Crystal	Symmetry	Case	Method	E_surf [J/m²]
Ti4Ta5W4Al3	Fm-3m	(110) surface	PBEsol	2.5